At the r²SCAN level, Sr$_{2}$AuAs (R$\bar{3}$m, no. 166) (remark: without LO-TO splitting) shows a highest phonon wavenumber at q = 0 (without LO–TO splitting) of 152 cm^-1.
According to r²SCAN, In$_{7}$P$_{6}$Sb (R3m, no. 160) (+1.5% [1$\bar{1}$00]/[11$\bar{2}$0] shear strain) has an elastic strain energy of 0.538 meV/atom and a tangential stress of 0.476 GPa.
According to HSE06, ordered Ga$_{2}$Te$_{1.5}$Se$_{1.5}$ (P1, no. 1) (P = 4 GPa) has a calculated lowest direct bandgap of 1.886 eV.
According to r²SCAN, ordered Sc$_{0.375}$In$_{0.375}$Al$_{0.25}$N (P2/m, no. 10) (ε_[010] = -2%, uniaxial) has an ε(0) of 69.1.
At the LDA level, W2IrCo (Pmmm) shows a calculated E$_{g}$ of 0.00 eV.
At the TASK level, Ba$_{3}$S$_{2}$Te (P$\bar{3}$m1, no. 164) shows a m$_{e}$* of 0.43 m_e.
At the PET-OMat-S (machine-learned potential) level, GaMg$_{2}$Ge (R3m, no. 160) shows a heat of formation of 0.02 eV atom⁻¹.
At the MACE-MPA-0 (machine-learned potential) level, TaRuNiCu (I$\bar{4}$m2, no. 119) shows an average volume per atom of 13.7 Å³/atom.
According to HSE06, Y$_{5}$InN$_{6}$ (P2/m, no. 10) has an a of 5.940 Å, a b of 3.431 Å, a c of 8.364 Å, a mass per unit volume of 6.269 g/cm3, a mean nearest-neighbour (NN) spacing of 2.404 Å and an angle β between the conventional lattice vectors a and c of 90.48 degrees.
According to PET-OMat-S (machine-learned potential), Ta$_{3}$MoV$_{2}$C$_{6}$ (P4mm, no. 99) has a K$_{0}$ of 300 GPa.
According to PET-OMat-S (machine-learned potential), InGa$_{5}$Sb$_{6}$ (Pmm2, no. 25) has an average volume per atom of 31.0 Å³/atom.
According to r²SCAN, ordered Cs$_{0.75}$Rb$_{0.25}$I (Cmmm, no. 65) has a m$_{e}$* of 0.36 m_e.
At the r²SCAN level, YLuPBiO8 (I-4m2) shows an average volume per atom of 13.6 Å³/atom.
At the HSE06 level, IrCo$_{2}$Al$_{3}$ (Cmmm, no. 65) shows a calculated E$_{g}$ of 0.00 eV.
At the r²SCAN+rVV10 level, B1 chromium monocarbide shows a calculated E$_{g}$ of 0.00 eV.
According to LDA, ordered CuIn$_{0.5}$Ga$_{0.5}$O$_{2}$ (Pnnm, no. 58) (remark: doubtful) has a hole eff. mass (directional harmonic avg.) of 2.757 m_e.